DFT results

low quartz (SiO<sub>2</sub>), Cu at an interstitial site neighboring a Ga-on-Si substitution (Cu<sub>i</sub>–Ga<sub>Si</sub>) by DFT-HSE06 (remark: shallow levels aren't counted) => highest stable charge 1 e
4H-SiC (P63mc), B on C's site next to a vacancy of Si by DFT-HSE06 (remark: B_C–v_Si can rearrange into a lower defect; shallow levels aren't counted) => highest stable charge 3 e, lowest stable charge -3 e